Q: What does LDA give for a neutral missing Se atom (v_Se) (site 1 of 4) in MoW₃Se₈ (P6̄m2, #187) (36-site supercell, all Δμ = 0 relative to the elemental phases) (remark: doubtful: it includes the strain energy of another functional's geometry)?
A: The formation energy is 3.2 eV.

Q: What does MACE-MPA-0 (machine-learned potential) give for a neutral Mo antisite on the W site (Mo_W) in Mo₂WTaN₄ (P3m1, #156) (32-site supercell, all Δμ = 0 relative to the elemental phases)?
A: The formation energy is -0.5 eV.

Task: estimate the LAK result for a neutral Sb self-interstitial (Sbᵢ) in PtBaSb (P6̄m2, #187) (24-site supercell, all Δμ = 0 relative to the elemental phases) (remark: doubtful: it includes the strain energy of another functional's geometry).
Answer: formation energy 2.2 eV

Q: What does PET-MAD-S 1.6 (machine-learned potential) give for a neutral missing N atom (v_N) in rock-salt zirconium mononitride (supercell size: 32 atoms, chemical potential limit: Zr-rich)?
A: The formation energy is -1.0 eV.

Task: estimate the PBEsol result for a neutral Hf antisite on the W site (Hf_W) in WHfO₅ (Pmma, #51) (28-site supercell, all Δμ = 0 relative to the elemental phases) (remark: doubtful).
Answer: formation energy -0.4 eV

Q: What does LDA give for a neutral Se vacancy in a sheet of HfSSe (36-atom cell, from the pure elements) (remark: doubtful: it includes the strain energy of another functional's geometry)?
A: The formation energy is 2.9 eV.

Task: estimate the MACE-MPA-0 (machine-learned potential) result for a neutral Nb self-interstitial (Nbᵢ) in WNbTe₄ (P6̄m2, #187) (24-site supercell, all Δμ = 0 relative to the elemental phases) (remark: doubtful: it includes the strain energy of another functional's geometry).
Answer: formation energy 1.4 eV

Q: What does PBEsol give for a neutral missing O atom (v_O) (next to 1 Ti) in TiZrHf₂O₈ (Pm, #6) (24-site supercell, all Δμ = 0 relative to the elemental phases)?
A: The formation energy is 5.7 eV.

Task: estimate the PBEsol result for a neutral Li self-interstitial (Liᵢ) in layered lithium cobaltate (R3̄m, #166) (28-site supercell, all Δμ = 0 relative to the elemental phases).
Answer: formation energy 1.1 eV

Q: What does PBE give for a neutral missing Te atom (v_Te) (next to 4 Mg) in ZnMg₂STe₂ (P3m1, #156) (24-site supercell, all Δμ = 0 relative to the elemental phases)?
A: The formation energy is 3.2 eV.

Q: What does r2SCAN give for a neutral In antisite on the P site (In_P) in GaIn₃PAs₃ (R3m, #160) (32-site supercell, all Δμ = 0 relative to the elemental phases) (remark: doubtful: it includes the strain energy of another functional's geometry)?
A: The formation energy is 1.5 eV.

Q: What does PBEsol give for a neutral missing Ga atom (v_Ga) in InGaAsSb (Pmm2, #25) (32-site supercell, all Δμ = 0 relative to the elemental phases)?
A: The formation energy is 2.2 eV.